Simulation summary

According to PET-OMat-S (machine-learned potential), TiCoGe (#186) has a Voigt–Reuss–Hill shear modulus of 58.03 GPa, a VRH-averaged elastic modulus E of 153.3 GPa, a second-order elastic constant C11 of 262.4 GPa, a second-order elastic constant C12 of 132.4 GPa, a second-order elastic constant C13 of 104.0 GPa and a second-order elastic constant C33 of 148.8 GPa.
At the Stillinger-Weber (force field) level, Cd₂Zn₃Hg₃S₂Te₆ (#5) shows a Voigt–Reuss–Hill shear modulus of 20.85 GPa, a VRH-averaged elastic modulus E of 55.33 GPa, a highest zone-center phonon frequency of the computed cell of 397.2 cm⁻¹, an E_mix (ref. CdHg₃STe₃ and CdZn₃STe₃, both Pmm2) of 3.031 meV/atom, a Poisson's ratio from the Hill-averaged bulk and shear moduli of 0.327 and a longitudinal sound speed in the polycrystalline material of 3.513 km/s.
According to MACE-MPA-0+D3(BJ) (machine-learned potential), Pb₂InGa₃O₈ (#166) has a Voigt–Reuss–Hill shear modulus of 16.90 GPa, a VRH-averaged elastic modulus E of 48.20 GPa, a highest zone-center phonon frequency of the computed cell of 610.4 cm⁻¹, an E_mix (ref. PbIn₂O₄ and PbGa₂O₄, both Fd3̄m) of -15.43 meV/atom, a Poisson's ratio from the Hill-averaged bulk and shear moduli of 0.426 and a longitudinal sound speed in the polycrystalline material of 4.140 km/s.
At the SevenNet-0 (machine-learned potential) level, Mg₂Ir₃Sb (#164) shows a Voigt–Reuss–Hill shear modulus of 37.45 GPa, a VRH-averaged elastic modulus E of 105.0 GPa, a second-order elastic constant C11 of 225.1 GPa, a second-order elastic constant C12 of 145.3 GPa, a second-order elastic constant C13 of 143.3 GPa and a second-order elastic constant C33 of 298.1 GPa.
According to SevenNet-l3i5+D3(BJ) (machine-learned potential), InGaTeS₅ (#1) has a Voigt–Reuss–Hill shear modulus of 9.14 GPa, a VRH-averaged elastic modulus E of 23.37 GPa, a highest zone-center phonon frequency of the computed cell of 373.4 cm⁻¹, a Poisson's ratio from the Hill-averaged bulk and shear moduli of 0.278, a longitudinal sound speed in the polycrystalline material of 2.797 km/s and a speed of sound (shear waves, polycrystal) of 1.550 km/s.
According to PET-MAD-S 1.6 (machine-learned potential), PtGeTe (Pca21) has a Voigt–Reuss–Hill shear modulus of 63.54 GPa, a VRH-averaged elastic modulus E of 160.3 GPa, a Poisson's ratio from the Hill-averaged bulk and shear moduli of 0.261, a longitudinal sound speed in the polycrystalline material of 4.335 km/s, a speed of sound (shear waves, polycrystal) of 2.464 km/s and a θ_D from the mean sound velocity of 296.0 K.
According to PET-OMat-S (machine-learned potential), Sc6AgTe2 (P-62m) has a Voigt–Reuss–Hill shear modulus of 33.39 GPa, a VRH-averaged elastic modulus E of 86.51 GPa, a second-order elastic constant C11 of 112.6 GPa, a second-order elastic constant C12 of 59.96 GPa, a second-order elastic constant C13 of 51.43 GPa and a second-order elastic constant C33 of 90.10 GPa.
At the SevenNet-l3i5 (machine-learned potential) level, Cs₂Ga₂AsPO (#8) shows a Voigt–Reuss–Hill shear modulus of 9.71 GPa, a VRH-averaged elastic modulus E of 24.85 GPa, a highest zone-center phonon frequency of the computed cell of 493.6 cm⁻¹, an E_mix (ref. Cs₂Ga₂As₂O and Cs₂Ga₂P₂O, both C2/m) of -4.451 meV/atom, a Poisson's ratio from the Hill-averaged bulk and shear moduli of 0.280 and a longitudinal sound speed in the polycrystalline material of 2.637 km/s.
According to PET-OMAD-S (machine-learned potential), BaSr₂Y₃Ag₃In₃ (#44) has a Voigt–Reuss–Hill shear modulus of 11.05 GPa, a VRH-averaged elastic modulus E of 30.55 GPa, a highest zone-center phonon frequency of the computed cell of 141.5 cm⁻¹, an E_mix (ref. SrYAgIn and BaYAgIn, both F4̄3m) of 1.136 meV/atom, a Poisson's ratio from the Hill-averaged bulk and shear moduli of 0.382 and a longitudinal sound speed in the polycrystalline material of 3.044 km/s.
According to rigid-ion Morse (force field), Sc₄SiGeO₁₀ (#119) has a Voigt–Reuss–Hill shear modulus of 91.76 GPa, a VRH-averaged elastic modulus E of 235.4 GPa, a highest zone-center phonon frequency of the computed cell of 1012 cm⁻¹, an E_mix (ref. Sc₂SiO₅ and Sc₂GeO₅, both I41/amd) of 5.276 meV/atom, a Poisson's ratio from the Hill-averaged bulk and shear moduli of 0.283 and a longitudinal sound speed in the polycrystalline material of 9.198 km/s.
According to PET-OMat-S (machine-learned potential), Ti₈Co₅Ir₃ (#139) has a Voigt–Reuss–Hill shear modulus of 63.05 GPa, a VRH-averaged elastic modulus E of 168.7 GPa, a highest zone-center phonon frequency of the computed cell of 330.7 cm⁻¹, a Poisson's ratio from the Hill-averaged bulk and shear moduli of 0.338, a longitudinal sound speed in the polycrystalline material of 5.286 km/s and a speed of sound (shear waves, polycrystal) of 2.615 km/s.
According to PBEsol, Rb₂NaLiTe₂ (#115) has a Voigt–Reuss–Hill shear modulus of 9.57 GPa, a VRH-averaged elastic modulus E of 24.49 GPa, a second-order elastic constant C11 of 33.38 GPa, a second-order elastic constant C12 of 9.08 GPa, a second-order elastic constant C13 of 13.74 GPa and a second-order elastic constant C33 of 26.81 GPa.